Hf3Zn2Pb (#123)
functional: PBEsol
cell parameter a: 3.100 Å
c lattice constant: 11.96 Å
ρ: 12.62 g/cm3
average nearest-neighbor distance: 2.869 Å
mean separation ⟨d⟩ between lead and its 12 closest neighbors: 3.191 Å

WPd12 (Im-3), (001) surface, 7.3 Å film
functional: vdW-DF3-opt2
calculated band gap: 0.00 eV

ordered Zr0.5Ti0.5O2 (#109), (110)-oriented surface, 9.4 Å slab
functional: HSEsol
remark: doubtful: it includes the strain energy of another functional's geometry
surface energy per unit area: 1.03 J/m^2

CaLaSe2 (#141), (001)-oriented surface, 14.8 Å slab
functional: HISS
remark: doubtful: it includes the strain energy of another functional's geometry
surface energy per unit area: 0.48 J/m^2

HfTiGe2O8 (#8), F-on-O substitution (F_O) (site 4 of 8), 1/24 substitution
functional: HSE06
calculated largest E_g near the Fermi energy: 3.007 eV
calculated energy separation between the highest filled and lowest empty states: 1.843 eV
net magnetic moment of the simulation cell (spin only): 1 μB
largest on-site spin moment: 0.718 μB

ordered InSe0.5S0.5 (#156), As-on-Se substitution (As_Se) (site 2 of 3), 1/9 substitution
functional: SCAN+rVV10
net magnetic moment of the simulation cell (spin only): 1.001 μB
largest on-site spin moment: 0.221 μB

Cs2RbGaF6 (#225), neutral Cs-on-Rb antisite defect (Cs_Rb), supercell size: 40 atoms, reference: pure elements
functional: BEEF-vdW
remark: doubtful: it includes the strain energy of another functional's geometry
formation energy: 0.70 eV

TiRh2Sn (I4/mmm)
functional: PBEsol
formation energy from the elements: -0.77 eV atom⁻¹

SrScIn (#129)
functional: r²SCAN
cell parameter a: 5.033 Å
c lattice constant: 7.666 Å
ρ: 4.230 g/cm3
average nearest-neighbor distance: 3.117 Å
minimum distance between any two atoms: 2.969 Å

Ca3Ru4Ge4 (#217)
functional: PBEsol
D(E) averaged from about 0.4 eV below to about 0.4 eV above E_F: 0.540 states/eV per atom

Sc2BiSbTe6 (#8), neutral Sc vacancy (V_Sc) (site 1 of 2), supercell size: 30 atoms, reference: pure elements
functional: rVV10
remark: doubtful
formation energy: 4.64 eV

Ba2Ag2S2Se (#12), (001)-oriented surface, 17.8 Å slab
functional: r²SCAN+SOC
calculated band gap: 1.50 eV

kesterite copper zinc tin selenide, Rh-on-Cu substitution (Rh_Cu) (site 2 of 2), 1/10 substitution
functional: HSE06
remark: doubtful: this method may have relaxed the cell to another structure than the given one
energy of substitution: 1.59 eV

MgHfZrIn (Pmmm)
functional: PET-OMat-S (machine-learned potential)
volume per atom: 21.7 A^3/atom

Ba4Rh2AuZn (#187), (11-20)-oriented surface, 4.5 Å slab
functional: PBEsol
calculated band gap: 0.00 eV

Pb2Sn2SSe3 (P4mm), (110) surface, 6.0 Å film
functional: PET-OMat-S (machine-learned potential)
surface energy per unit area: 0.07 J/m^2

SrCaAuAg, film, in (110) orientation,, about 8 Å thick, with mercury in place of the outermost silver
functional: HSE06
D(E) averaged from about 0.2 eV below to about 0.2 eV above E_F: 0.692 states/eV per atom

AuCu3 (Pmmm), Li substituting for Au, 1 in 8
functional: LDA
D(E) averaged from about 0.4 eV below to about 0.4 eV above E_F: 0.267 states/eV per atom

cadmium germanium diphosphide chalcopyrite, Ta-on-Ge substitution (Ta_Ge), 1/8 substitution
functional: PBEsol
energy of substitution: 0.66 eV

Y4ZnAl3 (#123)
functional: HSE06
D(E) averaged from about 0.2 eV below to about 0.2 eV above E_F: 0.349 states/eV per atom

Sb2S2Se (#160), O-on-Se substitution (O_Se), 1/7 substitution
functional: HSE06+D3(BJ)
remark: doubtful: it includes the strain energy of another functional's geometry
energy of substitution: -0.67 eV

Ba3Au4Cu2 (#12), (001)-oriented surface, 8.7 Å slab
functional: PBEsol
remark: doubtful
D(E) averaged from about 0.2 eV below to about 0.2 eV above E_F: 0.338 states/eV per atom

TaPd (#129), Be-on-Pd substitution (Be_Pd), 1/16 substitution
functional: r²SCAN
cell parameter a: 3.281 Å
c lattice constant: 6.039 Å
average of the 14 shortest interatomic distances from the doping site: 2.881 Å
change in average atomic volume: -0.871 %

CdSnGe2O6 (#15), (010)-oriented surface, 10.0 Å slab
functional: SG4
IP: 5.25 eV